Q: What does PBEsol on HSE06 geometries give for tungsten at the hafnium position (W_Hf) in monoclinic hafnium(IV) oxide in #14 (defect charge +1, electron spin 1/2, point symmetry ~C1)?
A: The total hafnium spin population is 0.06 electrons, the total oxygen spin population is 0.25 electrons and the total tungsten spin population is 0.69 electrons.

Task: estimate the HSE06 hybrid DFT result for the complex formed by a vacant oxygen site and a vacant oxygen site (Va_O–Va_O) in monoclinic hafnium zirconate (HfZrO4) in #7 (polar orthorhombic phase, Hf and Zr in alternate (001) planes, charge +1, spin 1/2, on the O site with 1 Hf and 2 Zr at a mean 2.11 Å and the O site with 2 Hf and 2 Zr at a mean 2.19 Å, about C1 symmetry).
Answer: total hafnium spin population 0.22 electrons, total oxygen spin population 0.35 electrons and total zirconium spin population 0.43 electrons

Q: What does r2SCAN on HSE06 geometries give for the complex formed by hafnium at the silicon position and a vacant oxygen site (Hf_Si–Va_O) in α-quartz silicon(IV) oxide in #154 (defect charge +1, electron spin 1/2, point symmetry ~C1) (remark: this charge is never the stable one)?
A: The total hafnium spin population is 0.28 electrons, the total oxygen spin population is 0.28 electrons and the total silicon spin population is 0.44 electrons.

Task: estimate the DD-PBE0 on HSE06 geometries result for hafnium in an interstitial position (Hf_i) in elemental silicon (Si) (net charge +1, spin state S = 3/2, defect symmetry ~Td).
Answer: total hafnium spin population 0.69 electrons and total silicon spin population 2.31 electrons